Computed values

| formula | symmetry | case | functional | remark | density of states within about 0.4 eV of the Fermi level [states/eV per atom] |
|---|---|---|---|---|---|
| Fe2S3 | R-3c | (0001) surface, 4.7 Å film | DFT-PBE | doubtful | 1.139 |
| monoclinic SnTaS4 | P2/m, no. 10 | Ta_Sn (q = 0) center, 24-atom cell | PBE+D3(BJ) | - | 0.305 |
| tetragonal Nb3Hf5C8 | P4/mmm, no. 123 | P_C center (site 5 of 5), 12.5% P | DFT-r2SCAN | - | 0.256 |
| Mn5Si3-type pentatitanium trisilicide | - | Ti_Si (q = 0) center, 32-atom cell | DFT-PBEsol | - | 0.805 |
| TiZrCN | P4/mmm | - | DFT-PBEsol | - | 0.322 |
| monoclinic IrTi3Si4 | Pm, no. 6 | Al_Si center (site 1 of 4), 1 in 16 | DFT-PBEsol | - | 0.558 |
| hexagonal NbSiC2 | P63mc, no. 186 | Ta_Nb center (site 2 of 2), 25% Ta | DFT-r2SCAN | - | 0.367 |
| Ti2CN | P4/mmm | Ge substituting for C, 1 in 8 | DFT-PBEsol | - | 0.337 |